Computed values

Rh2Sn3 (space group P63/mmc), (11-20) surface plane, d_slab = 6.3 Å / r²SCAN / density of states within about 0.2 eV of the Fermi level: 0.611 states/eV per atom
RhTeS2 (space group R-3m), (11-20) surface plane, d_slab = 3.5 Å / r²SCAN (remark: doubtful) / density of states within about 0.2 eV of the Fermi level: 0.501 states/eV per atom
Y4NbN5 (space group I4), (110) surface plane, d_slab = 10.6 Å / LDA / density of states within about 0.2 eV of the Fermi level: 0.295 states/eV per atom
Ca5Pd2 (space group C2/c), (001) surface plane, d_slab = 11.3 Å / r2SCAN-L / density of states within about 0.2 eV of the Fermi level: 0.626 states/eV per atom
Mg2LaAs2, (10-11) thin film, thickness ≈ 10 Å, indices referred to the ordered cell, P substituted for the outermost As / HSE06 / density of states within about 0.2 eV of the Fermi level: 0.406 states/eV per atom
Zr2TiN (space group P63/mmc), (11-20) surface plane, d_slab = 7.9 Å / HSE06 / density of states within about 0.2 eV of the Fermi level: 0.648 states/eV per atom
TiPtNiZn (space group I-4m2), (100) surface plane, d_slab = 5.7 Å / r²SCAN / density of states within about 0.2 eV of the Fermi level: 0.814 states/eV per atom
NpRh2Ge2 (space group I4/mmm) / LDA / density of states within about 0.2 eV of the Fermi level: 2.181 states/eV per atom / spin polarisation near the Fermi level: 78.28 % / largest spin moment on one atom: 3.599 μB